First-principles data

rhombohedral Th₂SiP in R3̄m, #166 by r2SCAN, from the optical spectrum => Drude plasma energy ħω_p 4.11 eV
tetragonal ThPbSe in P4/nmm, #129 by r2SCAN with the coupling to phonons => r2SCAN Sommerfeld coefficient 2.85 mJ/(mol K²)
rhombohedral Sr₃As₂O₃Te₃ in R3m, #160 by r2SCAN+rVV10 => E_f -1.85 eV per atom
orthorhombic Rh₂Ca₃Ge₃ in Cmcm, #63 by DFT-r2SCAN => transport spin polarization (negative if minority spins dominate) 0.0 %, min. plasma freq. over all directions 1.90 eV, highest Drude plasma frequency along any direction 4.08 eV, ρ × λ 25.2 10⁻¹⁶ Ω m², best-axis ρλ product 12.3 10⁻¹⁶ Ω m², resistivity × electron MFP, worst axis 54.6 10⁻¹⁶ Ω m²
rhombohedral SmNaSe₂ in R3̄m, #166 by DD-RSH-CAM (remark: 4f levels left out) => calculated energy gap 3.01 eV
rhombohedral AgTlNa₂F₆ in R3, #146 by DD-r2SCANH with spin-orbit coupling => calculated energy gap 5.91 eV
orthorhombic SiS₂ by DFT-HSE06 => calculated direct gap Eg^dir 4.36 eV
monoclinic PbSnBF₇ in Cc, #9 by DFT-r2SCAN => E_f -2.76 eV per atom
rhombohedral PtMgO₃ in R3c, #161 by DFT-r2SCAN => magnetization M 0.00 Bohr magnetons per atom
orthorhombic Zn₄Pd₃ in Immm, #71 by r2SCAN+rVV10 => volume 13.7 Å³/atom
monoclinic TaHg₄Cl₆ in C2/m, #12 by r2SCAN+rVV10 => lowest principal plasma energy 0.30 eV, solar absorptance of a flat surface 58 %, localized surface plasmon resonance quality factor −ε1/ε2 at 633 nm 0.00, reflectivity R(λ = 633 nm) 46 %, visible light transmission (VLT) at 10 nm film thickness 72 %, reflectance difference between polarizations at 633 nm 69 points
tetragonal Hg₃Se₂Br₂ in P4̄m2, #115 by r2SCAN+rVV10 => effective hole mass mh* along the direction of largest mass 1.68 m0, vertical energy spacing from the valence band edge to the next band below 0.00 eV, smallest splitting between the lowest and next conduction bands near the conduction band minimum 2.23 eV, minimum splitting between the top two valence bands near the VBM 0.00 eV, avg. intralayer electron eff. mass 0.07 m0
rocksalt LaP, temperature: 300, doping: 20 by a constant relaxation time in r2SCAN with spin-orbit coupling => S (n-type, 10²⁰ cm⁻³, 300 K, constant τ) -70 μV/K, p-type Seebeck coefficient S (CRTA, p = 10²⁰ cm⁻³, T = 300 K) 124 μV/K
orthorhombic Nb₂MgO₄ in Pmma, #51, temperature: 300 by Boltzmann equation in PET-MAD, on a structure that the potential relaxed and DFT didn't => average κL at 300 K (MLIP, BTE) 23.18 W/mK, largest principal value of the lattice thermal conductivity tensor at 300 K (machine learning interatomic potential, phonon BTE) 33.99 W/mK, phonon thermal conductivity κph in the direction where it is lowest, from the Boltzmann equation with an ML potential at 300 K 7.92 W/mK, max-to-min anisotropy ratio of the phonon thermal conductivity at 300 K from BTE calculations with a machine-learned force field 4.29, mean lattice contribution to the thermal conductivity at 300 K with all elements monoisotopic (Boltzmann equation, machine-learnt potential) 23.48 W/mK, mean relative phonon linewidth at 300 K (BTE, machine-learning potential) 0.8 %
CuTe2Cl in P21/c by r2SCAN+rVV10 => ρ_calc 5.40 g/cm3, E_compound − E_competing phases -46 meV atom⁻¹, E_coh 2.98 eV per atom
monoclinic Zn₂CaAsP in P2₁/m, #11 by DFT-r2SCAN => magnetization M 0.00 Bohr magnetons per atom
hexagonal TaCdS₂ in P6₃/mmc, #194 by DFT-PBEsol => ρ_calc 7.51 g/cm3, N(EF) 0.48 per eV per atom
monoclinic Te₃Cl₂ in P2/c, #13 by r2SCAN+D4 => E_f -0.36 eV per atom; vs experiment: Te3Cl2 (P21/c): formation enthalpy -154.14 kJ/mol, or -0.31951 eV/atom (298.15 K, e.m.f.)
cubic MgAs in F4̄3m, #216 by r2SCAN+rVV10 => E_f -0.08 eV per atom
orthorhombic HgAg₂TeI₂ in Cmc2₁, #36 by HSE06 with spin-orbit coupling => valley splitting at the valence band maximum (HSE06) 0.000 meV, Eg^dir − Eg (HSE06+SOC) 0.07 eV
Sc2OsPt in Fm-3m by phonons alone in PBEsol, at 300 K => 300 K mean free path of conduction electrons 57.3 nm
monoclinic YP₅ in P2₁/m, #11 by DFT-r2SCAN => magnetization M 0.00 Bohr magnetons per atom
hexagonal Pd₃Ni₃Ge₂As in P6̄2m, #189 by DFT (LDA) => calculated energy gap 0.00 eV
trigonal Zr₂S in P3̄m1, #164 by r2SCAN+rVV10 => ρ_calc 5.89 g/cm3, E_compound − E_competing phases 18 meV atom⁻¹, E_coh 6.28 eV per atom, N(EF) 0.32 per eV per atom
cubic ZnRuSc₂ in Fm3̄m, #225 by DFT-r2SCAN => ρ_calc 6.19 g/cm3, E_compound − E_competing phases 45 meV atom⁻¹, E_coh 4.47 eV per atom, N(EF) 0.50 per eV per atom
tetragonal PdCaH₂ in P4/mmm, #123 by DFT-r2SCAN => ρ_calc 5.14 g/cm3, E_compound − E_competing phases 13 meV atom⁻¹, E_coh 3.32 eV per atom, N(EF) 0.25 per eV per atom
monoclinic NaAsS₂ in C2/c, #15 by DFT-PBEsol => static k value 34.8
monoclinic Cr₂ZnHgO₈ in C2/m, #12 by DFT-r2SCAN => E_f -1.55 eV per atom
orthorhombic CaNaAs in Pnma, #62 by DD-r2SCANH with spin-orbit coupling => calculated energy gap 2.35 eV
rhombohedral HgBC₄N₄ in R3̄, #148 by DFT-HSE06 => calculated direct gap Eg^dir 5.61 eV
Hg2WO4 in C2/c by r2SCAN+rVV10 => conduction-band effective mass 0.53 m0
monoclinic GaTe in C2/m, #12 by DFT-r2SCAN => clamped-ion dielectric permittivity ε(∞) 8.66; vs experiment: electronic permittivity 6.2